Q: What does DFT (PBEsol) give for CsLiMgTe2 (I-4m2)?
A: The K_0 is 20 GPa.

Task: estimate the DFT (r2SCAN) result for LaGaOSe2 (Pbcm).
Answer: static relative permittivity 20.9

Q: What does DFT (PBEsol) give for WO3 (tungstia) (P-421m) (-0.75% biaxial strain in the (001) plane) (remark: doubtful: the cell's symmetry or starting geometry may have kept it from a lower structure)?
A: The minimum optical phonon frequency ω_min at the Γ point (imaginary modes negative) is -185.4 1/cm.

Q: What does HISS+SOC give for ZrOSe (P4/nmm)?
A: The calculated energy band gap is 1.53 eV.

Task: estimate the r2SCAN+SOC result for CrPdNi4 (F-43m) (remark: not the ground state).
Answer: DOS within ~0.2 eV of E_F 1.682 states/eV per atom, maximum site-projected spin moment 3.459 μB and maximum on-site orbital magnetic moment (absolute value) 0.052 μB

Task: estimate the DSH result for ScGaZnO4 (R3m).
Answer: calculated energy band gap 5.59 eV

Q: What does PET-OMAD-S (machine-learned potential) give for In4PAsSb2 (P-42m) (remark: without LO-TO splitting)?
A: The highest optical phonon frequency at Γ is 280 1/cm.

Q: What does PBEsol+SOC give for Co2NiAl3 (P4/mmm)?
A: The DOS within ~0.4 eV of E_F is 0.547 states/eV per atom.